First-principles data

Task: estimate the r2SCAN+U+rVV10 result for FeWO4Cl in P4/nmm.
Answer: total magnetic moment per atom 0.00 μB/atom

Task: estimate the r2SCANh result for H3 La2 Sb1 in No. 164.
Answer: total magnetic moment per atom 0.00 μB/atom

Q: What does r2SCAN+rVV10 give for Nd2 Sb5 Sn3 in No. 139 (remark: 4f moments left out)?
A: The total magnetic moment per atom is 0.00 μB/atom.

Task: estimate the DFT (PBE) result for C1 O2 Ti3 in No. 71.
Answer: total magnetic moment per atom 0.00 μB/atom